First-principles data

formula & system & functional & remark & number of gauche defects in the chains [per cell] & average number of bonds to the surface [per molecule] & avg. bond length, adsorbate O to substrate Sn [Å] \\
\hline
bare rutile SnO2(110) & ordered monolayer of the alcohol C18H38O (R-OH → RO* + H*, R = octadecyl, H* on a surface anion), 4.66 molecules per nm², 2 per cell & rev-vdW-DF2 & sensitive to the slab's thickness; protons moved, so the layer isn't quite the equation's product & 1 & 1 & 2.17 \\